TiO2 (Cmce) by r2SCAN => rigidity modulus 66 GPa, Young's modulus of elasticity 178 GPa [measured: TiO2 (P42/mnm): Young's modulus = 273 GPa (density 4200 kg/m3, read from graph); TiO2 (phase not stated): shear modulus = 113 GPa (polycrystal, 298 K)]